Calculated properties

A surface Co atom (bonded to 5 Si, and to O of the adsorbate; 0.5 Å below the adsorbate-free surface's top heavy atom) beside reacted O3 (split into 2 × O (on Si) and O (on Co and Si)) on clean CoSi2(111) with the surface stacking sequence Si/Co/Si (coverage 0.91 × 10¹⁴ cm⁻²) was studied in r2SCAN ΔSCF on r2SCAN+rVV10 geometries (remark: its lab check passed, but had no case like this; its calibration, in a metal, may not carry over; other products may be lower), where its EB(Co 2p3/2) (EF = 0, calibrated to one experimental line) equals 778.10 eV.